FePS [Pmn2_1] was studied in r²SCAN, where its √⟨u_a²⟩ of S at 298 K equals 0.061 Å, its root-mean-square displacement of sulfur atoms along b at 298 K equals 0.055 Å and its rms displacement of S along c at 298 K equals 0.056 Å.
Electrons in Ga2Zn2O5 [R3m] was studied in r²SCAN+SOC, where its Seebeck coefficient S at T = 900 K and doping concentration 1e+18 cm⁻³ equals -454 uV/K, its Seebeck coefficient S at T = 900 K and doping concentration 1e+19 cm⁻³ equals -260 uV/K and its Seebeck coefficient S at T = 900 K and doping concentration 1e+20 cm⁻³ equals -100 uV/K.